Relaxed structures from a DFT study of the etch step (*O)3Si(OH) + HCl(g) + H2O(g) → (*O)3SiCl + H2O(g) + H2O(g) (HCl replacing OH, with H2O as the proton's relay) on amorphous SiO2 with 4.1 OH per nm²

They can include metastable forms and reference structures, such as a clean host or a free molecule. Learned potentials proposed many of the starting structures, and made any amorphous part.

A slab (ClH15O61Si29), relaxed in r2SCAN+rVV10 with the first 34 atoms held:
106
Lattice="12.0481 0 0 -0.1842 12.0409 0 0 0 25" pbc="T T F"
H 6.495 8.504 6
H 1.397 2.37 6.221
H 5.891 4.253 6.189
H 11.44 11.547 6.235
O 0.269 11.591 6.618
O 0.771 2.226 6.933
O 8.161 3.645 7.092
H 10.633 4.226 7.212
Si 6.606 3.958 7.436
Si 6.571 8.685 7.449
Si 0.771 0.764 7.654
O 7.192 10.182 7.744
H 2.94 4.14 7.884
Si 9.444 3.98 8.027
O 5.941 2.668 8.148
O 7.549 7.546 8.092
O 5.076 8.57 8.086
O 2.237 0.405 8.21
O 6.488 5.182 8.481
O 9.145 0.083 8.704
O 11.695 0.874 8.784
O 9.067 5.368 8.81
O 3.884 10.753 8.875
O 9.703 2.679 8.951
Si 7.654 6.183 8.968
Si 7.948 10.878 9.001
Si 3.326 0.06 9.347
Si 10.2 1.178 9.301
Si 4.285 9.267 9.312
O 8.806 9.659 9.647
O 2.968 8.441 9.835
O 6.863 11.426 10.101
O 5.329 9.28 10.562
O 2.308 11.819 10.685
Si 3.011 4.297 9.334
O 2.997 5.891 9.479
O 4.473 1.166 9.664
Si 5.366 2.519 9.67
O 4.386 3.752 9.986
O 1.811 3.583 10.161
O 7.309 6.416 10.532
Si 2.844 7.026 10.589
O 6.534 2.638 10.812
O 10.36 1.091 10.901
Si 9.203 9.46 11.209
O 1.411 6.795 11.315
O 10.706 9.95 11.459
O 11.741 3.271 11.569
O 4.132 7.041 11.588
Si 1.309 3.31 11.68
O 8.993 7.95 11.706
Si 7.121 11.493 11.705
O 9.067 3.178 11.788
Si 10.472 2.348 11.923
Si 4.961 8.411 11.917
O 7.983 0.869 12.01
Si 7.629 2.439 11.993
Si 7.644 7.08 11.959
Si 2.012 0.28 12.14
O 8.198 10.366 12.1
O 1.952 1.911 12.226
O 0.336 11.771 12.346
O 6.412 8.013 12.486
O 1.704 4.568 12.653
Si 1.186 6.113 12.781
Si 11.472 10.518 12.76
O 5.891 11.362 12.75
O 3.99 9.278 12.865
O 7.906 6.04 13.16
O 0.312 9.281 13.288
O 2.759 11.626 13.272
O 10.748 1.78 13.408
O 11.723 6.132 13.385
O 7.173 2.743 13.526
O 1.986 7.147 13.76
O 10.398 11.133 13.83
Si 3.372 10.29 13.97
Si 10.352 0.593 14.427
Si 1.195 8.445 14.372
Si 5.957 11.302 14.402
H 7.999 10.387 14.507
Si 8.22 6.493 14.706
O 9.674 7.241 14.678
O 8.78 0.816 14.753
Si 7.481 1.803 14.828
Si 11.164 6.643 14.85
O 2.295 9.499 14.894
O 7.118 10.265 14.881
O 4.565 10.729 14.95
O 6.272 0.755 15.003
H 7.003 8.36 15.139
O 7.082 7.416 15.346
O 0.123 7.807 15.408
O 8.368 5.15 15.626
O 11.179 0.674 15.813
H 7.769 3.726 15.949
H 9.307 5.073 15.918
O 10.971 5.431 15.891
H 11.718 1.464 16.062
O 7.677 2.746 16.135
H 11.595 4.759 16.259
H 9.966 1.158 17.141
H 8.859 2.315 17.12
Cl 0.111 3.115 17.247
H 10.512 2.557 17.6
O 9.636 1.933 17.657

A slab (ClH15O61Si29), relaxed in r2SCAN+rVV10 with the first 34 atoms held:
106
Lattice="12.0481 0 0 -0.1842 12.0409 0 0 0 25" pbc="T T F"
H 6.495 8.504 6
H 1.397 2.37 6.221
H 5.891 4.253 6.189
H 11.44 11.547 6.235
O 0.269 11.591 6.618
O 0.771 2.226 6.933
O 8.161 3.645 7.092
H 10.633 4.226 7.212
Si 6.606 3.958 7.436
Si 6.571 8.685 7.449
Si 0.771 0.764 7.654
O 7.192 10.182 7.744
H 2.94 4.14 7.884
Si 9.444 3.98 8.027
O 5.941 2.668 8.148
O 7.549 7.546 8.092
O 5.076 8.57 8.086
O 2.237 0.405 8.21
O 6.488 5.182 8.481
O 9.145 0.083 8.704
O 11.695 0.874 8.784
O 9.067 5.368 8.81
O 3.884 10.753 8.875
O 9.703 2.679 8.951
Si 7.654 6.183 8.968
Si 7.948 10.878 9.001
Si 3.326 0.06 9.347
Si 10.2 1.178 9.301
Si 4.285 9.267 9.312
O 8.806 9.659 9.647
O 2.968 8.441 9.835
O 6.863 11.426 10.101
O 5.329 9.28 10.562
O 2.308 11.819 10.685
Si 3.014 4.297 9.333
O 2.998 5.891 9.48
O 4.472 1.167 9.662
Si 5.365 2.518 9.668
O 4.389 3.754 9.985
O 1.814 3.581 10.158
O 7.327 6.4 10.544
Si 2.838 7.027 10.587
O 6.534 2.636 10.808
O 10.364 1.089 10.899
Si 9.201 9.466 11.212
O 1.399 6.797 11.305
O 10.704 9.952 11.464
O 11.743 3.273 11.557
O 4.121 7.044 11.593
O 9.072 3.189 11.746
Si 1.309 3.308 11.676
O 8.999 7.953 11.716
Si 7.121 11.498 11.706
Si 10.472 2.353 11.915
Si 4.957 8.412 11.915
O 7.991 0.871 12.009
Si 7.643 2.443 11.977
Si 7.65 7.085 11.964
Si 2.008 0.28 12.14
O 8.184 10.36 12.095
O 1.953 1.912 12.224
O 0.333 11.772 12.344
O 6.407 8.007 12.473
O 1.701 4.572 12.645
O 5.884 11.388 12.748
Si 1.176 6.115 12.769
Si 11.456 10.532 12.77
O 4 9.282 12.874
O 7.908 6.088 13.216
O 0.289 9.292 13.315
O 2.756 11.624 13.269
O 10.721 1.809 13.406
O 11.713 6.124 13.383
O 7.216 2.767 13.511
O 1.973 7.151 13.747
O 10.374 11.155 13.815
Si 3.374 10.295 13.972
Si 1.187 8.448 14.375
Si 5.945 11.371 14.4
Si 10.39 0.616 14.452
Si 8.151 6.638 14.737
O 8.806 0.827 14.783
Si 7.527 1.831 14.822
O 9.687 7.146 14.797
H 8.044 10.711 14.776
Si 11.192 6.592 14.874
O 2.302 9.491 14.892
O 7.144 10.389 14.908
O 4.57 10.758 14.944
O 6.274 0.825 14.985
H 7.145 8.692 15.075
O 7.13 7.737 15.28
O 0.131 7.781 15.415
O 11.323 0.63 15.74
O 7.899 5.394 15.795
H 7.632 3.784 15.855
O 11.121 5.342 15.9
O 7.728 2.828 16.083
H 11.867 4.744 16.131
H 11.717 1.426 16.159
H 7.38 5.719 16.541
H 9.951 4.507 16.903
H 9.104 3.168 17.045
Cl 0.408 3.005 17.22
H 10.807 3.283 17.488
O 9.79 3.729 17.498
